Calculated properties

theta-CuAl2 (I4/mcm)
functional: RPBE + Boltzmann transport
remark: the same calculation in r2SCAN missed its lab check
a-axis phonon-limited resistivity at 673 K: 13.8 uOhm cm
c-axis phonon-limited resistivity at 673 K: 12.8 uOhm cm
directionally averaged electron-phonon resistivity at 673 K: 13.4 uOhm cm

breaking of the Si-N bond by OH⁻(aq) in SiN_x modeled as the cluster Si(NH2)(OH)2-NH2, 3 additional explicit water molecules, 1 M etchant, associative mechanism
functional: PBE0-D3(BJ)/SMD//B3LYP-D4
remark: this method missed its lab check
G(INT3, adduct) − G(separated reactants) at 25 °C: 5.7 kJ/mol
TS4 Gibbs energy ΔG referenced to the separate reactants at 25 °C (transfer of hydrogen): 22.2 kJ/mol
ΔG(INT4) vs. separated reactants (adduct, 25 °C): 13.2 kJ/mol
G_rel of the 5th intermediate (adduct, T = 25 °C, referenced to separated reactants): 10.4 kJ/mol
relative Gibbs energy of the post-reaction complex (25 °C, separated reactants as zero): -49.7 kJ/mol

Rh(111) with 25% of its top-layer atoms replaced by Ni
functional: r2SCAN+rVV10
remark: the added element's arrangement is assumed
vacuum work function: 5.05 eV

Si2N2O (Cmc21), B on Si's site next to interstitial H, charge +1, spin 1/2, about C1 symmetry, nucleus: O with 2 Si at 1.61 to 1.64 Å, 2.77 Å from the atom with the most spin
functional: r2SCAN on HSE06 geometries
e²qQ/h for ¹⁷O: -5.23 MHz
net spin within the atom's Voronoi cell: 0.025 electrons

rocksalt-structured Ga0.75Sc0.25N with substitutional In at a cation fraction of 4.17%, stress-free, Ga34Sc12In2N48 SQS supercell, one configuration
functional: DFT-r2SCAN
remark: the same calculation in HSE06 missed its lab check
calculated electronic band gap (counting any defect levels): 1.84 eV

a-Al2O3 slab with 7.2 surface OH per nm², reaction O-H* + Ru(EtCp)2 → O-Ru(EtCp)* + EtCpH (Ru(EtCp)2 = bis(ethylcyclopentadienyl)ruthenium), 1.11 nm² supercell, gas pressure 10 Pa
functional: transition-state theory on HSE06-D3(BJ)//r2SCAN+rVV10
remark: r2SCAN+rVV10 missed its lab check on sticking probabilities; one patch of a glass that a learned potential made; the slab has a lower form
lg(k_rev/s⁻¹), T = 250 °C: 9.4
log10 of the probability of reaction per gas-surface collision at 250 °C: -16.2

a-InGaZnO (In:Ga:Zn = 2:3:1), O atom (neighbours Ga at 1.88 Å (which has 4 O), Zn at 2.12 Å (4 O), In at 2.19 Å (5 O), In at 2.25 Å (4 O); 3.18 Å from the defect) at an O vacancy (charge +1; the missing O was bonded to 2 In and 1 Ga; nearest metals In at 2.3 Å, In at 2.4 Å, Ga at 2.9 Å, In at 3.0 Å and Zn at 3.4 Å)
functional: LAK on r2SCAN geometries
remark: a learned potential made the glass; it may ionize in a larger cell; this form is never the stable one in HSE06
s-like net spin within the atom's PAW radius: 0.011 electrons
np↑ − np↓ within the atomic PAW sphere: 0.057 electrons

H_i point defect near the interface of a-Al2O3 on a-InGa3Zn2O8, 0.6 Å deep in the amorphous Al2O3 measured from interface #1, number of O bonds 1 for charge +1 e and 2 for charge -1 e
functional: DFT-HSE06
remark: one site in one model; the H stays a proton, with its electrons on the stack's own atoms; this method missed its lab check
isotropic Ga-69 hyperfine coupling constant of the atom with the largest spin density, charge state 0: 1608.3 MHz